Compound & Space group & Functional & Remark & Result \\
\hline
Sc$_{4}$Pt$_{2}$Cu & R$\bar{3}$m & r²SCAN & - & reflectance at 450 nm 32 %; reflectance at 550 nm 37 %; reflectance at 633 nm 52 %; reflectance at 650 nm 54 % \\
SrLa$_{2}$MgRh & P4/mmm & r²SCAN & - & partial DOS of Sr 4d states at E$_{F}$ per eV and Sr atom 0.57; partial DOS of La 5d states at E$_{F}$ per eV and La atom 0.73; partial DOS of La 4f states at E$_{F}$ per eV and La atom 0.060; partial DOS of Rh 4d states at E$_{F}$ per eV and Rh atom 0.15 \\
NaB$_{3}$H$_{8}$ & Pmmn & r²SCAN+rVV10 shifted to the HSE06 gap & - & direct-transition absorption onset at α = 1 × 10⁴ cm⁻¹ 6.75 eV; theoretical offset of the absorption onset above the band gap 0.64 eV; direct-transition absorption onset at α = 10 × 10⁴ cm⁻¹ 7.88 eV; direct contribution to the absorption coefficient at 589 nm 0.00 per μm; η$_{max}$ of an ideal 0.5 μm thick solar cell (direct transitions only) 0.0 % \\
IrCuZn3 & C2/m & r²SCAN & - & partial DOS of Ir 5d states at E$_{F}$ per eV and Ir atom 0.37; partial DOS of Cu 3d states at E$_{F}$ per eV and Cu atom 0.058; partial DOS of Zn 3d states at E$_{F}$ per eV and Zn atom 0.008 \\
NaNF & P2$_{1}$/c & HSE & - & theoretical electronic band gap 6.3 eV \\
K$_{4}$(O$_{2}$)F$_{6}$ & P$\bar{1}$ & HSE & - & theoretical lowest direct bandgap 1.47 eV; theoretical band gap including spin-orbit coupling 1.42 eV \\
Au$_{2}$Am(SO$_{4}$)$_{4}$ & C2/m & r²SCAN & - & energy above hull (E$_{hull}$) 3 meV per atom; cohesion energy 4.26 eV atom⁻¹; mass per unit volume 5.13 g/cm³; formation enthalpy with spin-orbit coupling -1.382 eV atom⁻¹ \\
Fe$_{3}$IrAl$_{4}$ & Pmmm & r²SCAN & - & formation energy from the elements -0.4 eV atom⁻¹ \\
TlFe3(CO3)4 & C2 & r²SCAN+U & - & splitting between the top valence band and the next same-spin band 0.00 eV \\
Ta$_{6}$WRu$_{5}$ & Immm & r²SCAN & - & interband ε$_{2}$ at 0.5 eV 91; interband ε$_{2}$ at 0.75 eV 47; interband ε$_{2}$ at 1 eV 30; interband ε$_{2}$ at 1.25 eV 23; interband ε$_{2}$ at 1.5 eV 23; interband ε$_{2}$ at 2 eV 25 \\
Na$_{2}$Sr$_{3}$PaSe$_{6}$ & C2/m & r²SCAN+rVV10 & - & electron density-of-states effective mass 4.2 mₑ; 300 K effective density of conduction-band states N$_{C}$ 2.2e+20 cm^-3; energy difference from the first conduction band to the next with the same spin 0.01 eV; energy offset to the CBM of the other spin channel 0.15 eV; effective hole mass for density of states calculations 17 mₑ; N$_{v}$ at 300 K 1.8e+21 cm^-3 \\
Pu$_{7}$PBr$_{12}$ & R$\bar{3}$ & r²SCAN+U & - & net magnetization 2.0 Bohr magnetons per atom \\
Rb$_{3}$P & P6$_{3}$/mmc & r²SCAN+rVV10 & - & formation energy from the elements -0.3 eV atom⁻¹ \\
SrPd$_{4}$As$_{6}$ & C2/c & r²SCAN & - & formation energy from the elements -0.6 eV atom⁻¹ \\
Na$_{2}$Pd$_{3}$O$_{4}$ & Immm & r²SCAN & - & electric field gradient V$_{zz}$ at Na -0.45 ×10²¹ V/m²; EFG asymmetry parameter η at the Na site 0.53; absolute value of eQV_zz/h at the sodium nucleus 1.13 MHz; highest-frequency Na NQR line 0.589 MHz; electric field gradient V$_{zz}$ at O -6.92 ×10²¹ V/m²; EFG asymmetry parameter η at the O site 0.25 \\
ScRhP & Pnma & r²SCAN & - & electric field gradient V$_{zz}$ at P -1.46 ×10²¹ V/m²; EFG asymmetry parameter η at the P site 0.79 \\
Nb2Mn3Fe & P63/mmc & r²SCAN & - & modulus of elasticity in shear 96.3 GPa; Young's modulus E 235 GPa; Poisson's ratio σ 0.22; mass per unit volume 8.11 g/cm³; modulus of hydrostatic compression 140 GPa; Ranganathan–Ostoja-Starzewski anisotropy index 0.02 \\
ScMgSb & P4/nmm & r²SCAN & - & Sc 3d orbital occupancy per atom 2.1; band center ε_3d − E$_{F}$ of occupied Sc states -1.54 eV; Sb 5s orbital occupancy per atom 1.7; band center ε_5s − E$_{F}$ of occupied Sb states -9.87 eV; Sb 5p orbital occupancy per atom 4.4; band center ε_5p − E$_{F}$ of occupied Sb states -3.09 eV \\
Y$_{3}$Mg$_{3}$Cu$_{2}$Ag & P$\bar{6}$2m & r²SCAN & - & plasma frequency 3.76 eV; root-mean-square Fermi velocity 3.89 ×10⁵ m/s; ρ·λ 15.1 ×10⁻¹⁶ Ω m²; lowest free-carrier plasma energy 3.20 eV; maximum plasma frequency 4.70 eV; electrical resistivity times electron mean free path (ρ·λ) for transport along the best axis 9.05 ×10⁻¹⁶ Ω m² \\
TiFe$_{2}$Ir & F$\bar{4}$3m & r²SCAN & - & unsigned on-site spin magnetic moment (Ti, w/ SOC) 0.47 μ_B; unsigned on-site spin magnetic moment (Ir, w/ SOC) 0.49 μ_B; net spin magnetic moment including spin–orbit interaction 5.02 μB per formula unit \\
MgV6Ge6 & P6/mmm & r²SCAN & - & avg. Bader vol. (Mg) 5.7 Å³; avg. Bader vol. (V) 11.1 Å³; avg. Bader vol. (Ge) 20.8 Å³ \\
BaGeSb & P$\bar{6}$m2 & r²SCAN+rVV10 & metallic, and in good metals electrons carry most of the heat & Pugh's ratio B/G 3.74; longitudinal sound velocity 3.08 km/s; v$_{t}$ 1.37 km/s; average speed of sound 1.54 km/s; T$_{D}$ 144 K; minimum lattice contribution to the thermal conductivity 0.32 W/(m·K) \\
Y$_{2}$Br$_{2}$Cl & C2/m & r²SCAN+rVV10 & - & hole mass along the b-axis 4.3 mₑ; hole eff. mass (2° from a) 4.5 mₑ; hole eff. mass (2° from ab-plane normal) 39 mₑ \\
Ca$_{2}$ScPt$_{2}$ & C2/c & r²SCAN & - & elastic modulus c$_{11}$ 94.2 GPa; elastic modulus c$_{12}$ 48.1 GPa; elastic modulus c$_{13}$ 70.9 GPa; elastic modulus c$_{22}$ 73.2 GPa; elastic modulus c$_{23}$ 52.9 GPa; elastic modulus c$_{33}$ 106 GPa \\